DFT results

| Formula | Symmetry | Method | Reflectivity at 450 nm [%] | Reflectivity at 550 nm [%] | Reflectivity at 633 nm [%] | Reflectivity at 650 nm [%] |
|---|---|---|---|---|---|---|
| SrCaZnGe | F-43m | DFT (r2SCAN) | 58 | 58 | 60 | 60 |